Computed values

Compound & Symmetry & Case & Method & Result \\
\hline
InGa$_6$Sb$_7$ & R3m & - & PBE & theoretical band-gap energy 0.00 eV \\
AlBN$_2$ & P$\bar{6}$m2 & P = 6 GPa & LDA & volume per atom 10.4 Å^3/atom \\
Ag$_3$Co$_3$Sn$_2$ & R3m & magnetic moments reversed on every other (10$\bar{1}$0) plane & PBEsol & electronic density of states near the Fermi level (within about 0.4 eV) 0.924 states/eV per atom; maximum site-projected spin moment 1.397 Bohr magnetons \\
CoAg$_3$Cu$_2$Sn$_6$ & P$\bar{3}$m1 & uniaxial strain ε = +2% along [11$\bar{2}$0] & PBEsol & mean ε$_{trans}$ -0.777 % \\
Cu$_2$MgSiS$_4$ & P$\bar{3}$m1 & - & PBE & electronic density of states near the Fermi level (within about 0.2 eV) 0.420 states/eV per atom \\
ordered Al$_{0.75}$In$_{0.25}$N & Pm$\bar{3}$m & P = 6 GPa & HSE06@PBE & theoretical minimum vertical band gap 4.958 eV \\
AuGaSSe & R3m & - & PBE+D4 & electronic density of states near the Fermi level (within about 0.2 eV) 0.182 states/eV per atom; mean magnitude of the group velocity on the Fermi surface 3.374 10⁵ m/s \\
Y2In3N5 & I4/mmm & on the lattice of Y2Sc3N5 & rSCAN & theoretical band-gap energy 0.86 eV \\